DFT results

Task: estimate the RPBE//rev-vdW-DF2 result for SiCl3N(C(CH3)(NCH3))(CH3)* → SiCl2N(C(CH3)(NCH3))(CH3)* + Cl* on Si-terminated RhSi(011) (MnP-type, b < a < c) (remark: a lower, chelated state may have been missed; the saddle is mainly another motion than the bond's breaking; the reactant is unbound in this method, so this means little).
Answer: activation barrier from the adsorbed reactant 0.67 eV

Q: What does LDA give for monoclinic (P21/c) ZrO2 with In on 12.5% of the cation sites and Nb on 12.5% of the cation sites (stress-free, one quasi-random Zr24In4Nb4O64 cell) (remark: not checked against measurements)?
A: The mean optical permittivity is 5.47.

Task: estimate the HSE06 result for Ga-site Al paired with interstitial O (Al_{Ga}–O_{i}) in monoclinic InGaZnO4 (indium gallium zinc oxide) [P2/m] (Ga and Zn ordered in rows, charge +1, spin 1/2, about Cs symmetry, nucleus: In with 6 O at 2.09 to 2.27 Å, 3.01 Å from the atom with the most spin, mean of 2 alike).
Answer: quadrupole coupling eQVzz/h of ¹¹⁵In 187 MHz, field-gradient asymmetry η 0.69, net spin on the atom (in its Voronoi cell) 0.004 electrons, net s spin on the atom (in its PAW sphere) -0.003 electrons and net d spin on the atom (in its PAW sphere) 0.007 electrons

Q: What does ωB97X-D3(BJ) give for gaseous Mo(OSi(OSiH3)3)(OH)F4?
A: The dipole moment is 3.56 D.

Task: estimate the r2SCAN+rVV10 result for Si(OEt)4 adsorbed on fluorinated α-Al2O3(0001), with 15.3 bridging F per nm² (molecular adsorbate, areal density 0.73 nm⁻²).
Answer: shortest nonbonded distance from adsorbate O to surface Al 3.40 Å

Q: What does r²SCAN give for an extra H atom in amorphous TiSi (in one cell, at the most stable site, with nearby atoms Ti 1.86, Ti 1.86, Ti 1.90, Ti 1.91 Å away, without zero-point energy) (remark: not checked against measurements; a learned potential made the glass)?
A: The solution energy at the most stable site (per atom, from H2 gas) is -0.47 eV.

Task: estimate the r²SCAN result for O located at the Σ7 (0001) twist grain boundary of hcp Ru (replacing Ru at the most compressed boundary site, coverage of one solute atom per 1.33 nm²) (remark: this method missed its lab check).
Answer: segregation energy from an interstitial site in bulk Ru (negative if bound) -0.06 eV

Q: What does LAK on r2SCAN geometries give for an O atom (bonded to 1 In, 1 Ga and 1 Zn; 2.74 Å from the defect) at an O vacancy holding one H (charge +1; as H on metal; the missing O was bonded to 1 In, 2 Ga and 1 Zn; nearest metals Ga at 2.0 Å, Ga at 2.2 Å, Zn at 2.2 Å, In at 2.6 Å and Ga at 2.9 Å) in amorphous indium gallium zinc oxide with an atomic ratio of In:Ga:Zn = 2:3:1 (remark: such values missed their lab check; a learned potential made the glass; includes a lasting rearrangement of the glass)?
A: The quadrupole coupling C_Q of ¹⁷O is 5.53 MHz.